Calculated properties

crystal & space group & system & theory & remark & result \\
\hline
ThY & Pm$\bar{3}$m & - & LDA+SOC & - & theoretical band gap 0.00 eV \\
SiIn & Fm-3m & - & r2SCAN+D3(BJ) & doubtful: it includes the strain energy of another functional's geometry & energy relative to the I-4m2 structure -9.68 meV/atom \\
ordered Ba$_{0.5}$Sr$_{0.5}$HfO$_3$ & P4/mmm & (001) plane strained biaxially by -3% & r2SCAN+rVV10 & - & energy relative to the unstrained cell 37.21 meV/atom; mean in-plane stress, positive in tension -14.89 GPa \\
ordered InP$_{0.8}$As$_{0.2}$ & I$\bar{4}$m2 & +1.5% biaxial strain parallel to (001), zero out-of-plane strain & r2SCAN meta-GGA & - & mean electron effective mass 0.05 electron masses \\
ordered PtZr$_{0.5}$Ti$_{0.5}$S$_4$ & - & free-standing 2D crystal & DFT (PBE) & - & hole mass (harmonic mean over directions) 0.605 m_e \\
LaScAl$_2$O$_6$ & Imm2 & uniaxially strained by +0.5% along [001] & r2SCAN meta-GGA & - & volume 10.3 Å³ per atom \\
TiTaAl4 & Amm2 & -1% uniaxial strain along [010] & r2SCAN meta-GGA & - & density of states within about 0.2 eV of the Fermi level 0.380 states/eV per atom \\
HfNF & P$\bar{1}$ & (001) plane strained biaxially by +2% & HSE06@PBE & - & theoretical smallest direct gap 4.208 eV \\